{"formula": "m-HfO2", "case": "carbon–fluorine complex (C_O–F_O), charge 0, spin 1/2, on the O site with 4 Hf at a mean 2.20 Å and the O site with 3 Hf at a mean 2.08 Å, about C1 symmetry, nucleus: O with 4 Hf at 2.15 to 2.29 Å, 2.57 Å from the atom with the most spin", "xc": "PBEsol on HSE06 geometries", "remark": "this charge is never the stable one", "isotropic ¹⁷O hyperfine coupling a [MHz]": -22.7, "axial ¹⁷O hyperfine coupling b (A∥ = a + 2b) [MHz]": -11.5, "quadrupole coupling eQVzz/h of ¹⁷O [MHz]": -1.20, "net spin on the atom (in its Voronoi cell) [electrons]": 0.077}
{"formula": "α-quartz SiO2", "sg": "P3_221", "case": "platinum-on-silicon substitution, charge 0, spin 1, about C2 symmetry, nucleus: O with 2 Si at 1.61 to 1.62 Å, 4.22 Å from the atom with the most spin, mean of 2 alike", "xc": "r2SCAN on HSE06 geometries", "remark": "in a test radical the isotropic part was over 25% off the all-electron value", "isotropic ¹⁷O hyperfine coupling a [MHz]": -0.97, "axial ¹⁷O hyperfine coupling b (A∥ = a + 2b) [MHz]": -1.82}